Calculated properties

Crystal  Symmetry  Theory  Result
triclinic C₆H₈N₁₀O₁₀  No. 2  HSE06  theoretical minimum direct band gap 3.41 eV; theoretical SOC-corrected band gap 3.40 eV
KInPaCl6  P-31c  HSE06  theoretical bandgap energy 3.37 eV